Computed values

formula; theory; remark; result
the reaction CH3C(C)O* → CH3CO* + C* on Ru(0001); r2SCAN+rVV10//rev-vdW-DF2; the same calculation in rev-vdW-DF2 missed its lab check; activation energy from the adsorbed reactant 0.46 eV
the reaction SiO* → O* + Si* on Mo(321); r2SCAN+rVV10//rev-vdW-DF2; "the same calculation in rev-vdW-DF2 missed its lab check; the barrier may be too low, as DFT didn't follow the whole path"; "activation energy from the adsorbed reactant 0.51 eV; E_TS − E(gas-phase reactant) -4.58 eV"
the reaction cyclo[CH2CH2CH2CH2CH2CH2CH2CH2]* → cyclo[CH2CH2CH2CH2CH2CH2CH2CH]* + H* on Ir(211); r2SCAN+rVV10//rev-vdW-DF2; the same calculation in rev-vdW-DF2 missed its lab check; "activation energy from the adsorbed reactant 0.30 eV; E_TS − E(gas-phase reactant) -0.98 eV"
Al(CH3CH(CH2)CH3)2* → Al(CH3CH(CH2)CH3)* + CH3CH(CH2)CH3* on the Al/Ni-terminated NiAl(110) surface; rev-vdW-DF2; "this method missed its lab check; the saddle has no imaginary mode on a rigid slab"; activation energy from the adsorbed reactant 0.48 eV
Rh(C2H4)(CO)2(a) → Rh(CO)2(a) + C2H4(a) on the rhodium (111) surface; r2SCAN+rVV10//rev-vdW-DF2; "the same calculation in rev-vdW-DF2 missed its lab check; DFT didn't follow the whole path; the slab's lower magnetic state isn't used"; activation energy from the adsorbed reactant 0.70 eV
elementary step cyclo[C(CH2CH3)(SiCl3)CHCHCHCH]* → C5H4Et* + SiCl3* on δ-Ni2Si(100) (Ni termination, cell axes b < a < c); optB88-vdW//rev-vdW-DF2; "the same calculation in rev-vdW-DF2 missed its lab check; only an estimate, as no saddle converged"; "activation energy from the adsorbed reactant 1.69 eV; E_TS − E(gas-phase reactant) -0.30 eV"
decomposition of CHCHCHC* into CCHCHC* and H* over Si/Ti-terminated TiSi2(131) in the C54 phase (lattice constants ordered a < b < c); RPBE//rev-vdW-DF2; -; activation energy from the adsorbed reactant 1.09 eV